silicon ditelluride in P41212 was studied in HSE06, where its mass per unit volume equals 4.604 g/cc, its average nearest-neighbor distance equals 2.503 angstrom, its lattice constant a equals 6.574 angstrom and its mean nearest-neighbour (NN) distance of silicon for a coordination number of 4 equals 2.526 angstrom. Experiment gives SiTe2 (phase not stated) a density of 4.39 g/cm³.

Within r2SCAN, BaAu2SiS2Se2 in P21212 is found to have a mass per unit volume of 6.179 g/cc, an average nearest-neighbor distance of 2.373 angstrom, a lattice constant a of 7.979 angstrom, a cell length b of 8.183 angstrom, a length of lattice vector c of 6.433 angstrom and a mean nearest-neighbour (NN) distance of silicon for a coordination number of 4 of 2.224 angstrom.

Sr2CaMgCl8 in Immm was studied in HSE06, where its mass per unit volume equals 2.463 g/cc, its average nearest-neighbor distance equals 2.638 angstrom, its lattice constant a equals 8.389 angstrom, its cell length b equals 9.178 angstrom, its length of lattice vector c equals 9.164 angstrom and its mean nearest-neighbour (NN) distance of calcium for a coordination number of 6 equals 2.772 angstrom.

Within r²SCAN+D3(BJ), Lu2In4C3At6 in C2/m is found to have a mass per unit volume of 8.782 g/cc, an average nearest-neighbor distance of 2.708 angstrom, a lattice constant a of 6.741 angstrom, a cell length b of 11.28 angstrom, a length of lattice vector c of 10.47 angstrom and a conventional unit cell angle β of 91.02 deg.

Within r2SCAN, K2SeSO8 in P1 is found to have a mass per unit volume of 2.736 g/cc, an average nearest-neighbor distance of 1.716 angstrom, a lattice constant a of 5.170 angstrom, a cell length b of 5.745 angstrom, a length of lattice vector c of 7.073 angstrom and a mean nearest-neighbour (NN) distance of sulfur for a coordination number of 3 of 1.443 angstrom.

ordered NbTe1.75S0.25 in P3m1 was studied in r²SCAN+D3(BJ), where its mass per unit volume equals 7.075 g/cc, its average nearest-neighbor distance equals 2.671 angstrom, its lattice constant a equals 7.367 angstrom, its mean nearest-neighbour (NN) distance of tellurium for a coordination number of 3 equals 2.821 angstrom and its mean nearest-neighbour (NN) distance of sulfur for a coordination number of 3 equals 2.445 angstrom.

Cu4ZnCdGe2Se8 in Amm2 was studied in r2SCAN, where its mass per unit volume equals 5.587 g/cc, its average nearest-neighbor distance equals 2.418 angstrom, its lattice constant a equals 8.034 angstrom, its cell length b equals 8.024 angstrom, its length of lattice vector c equals 11.15 angstrom and its mean nearest-neighbour (NN) distance of zinc for a coordination number of 4 equals 2.503 angstrom.

Sn3HgMg4S6Te2 in I4mm was studied in r2SCAN, where its mass per unit volume equals 4.659 g/cc, its average nearest-neighbor distance equals 2.617 angstrom, its lattice constant a equals 5.537 angstrom, its length of lattice vector c equals 25.61 angstrom, its mean nearest-neighbour (NN) distance of mercury for a coordination number of 4 equals 2.865 angstrom and its mean nearest-neighbour (NN) distance of tin for a coordination number of 4 equals 2.845 angstrom.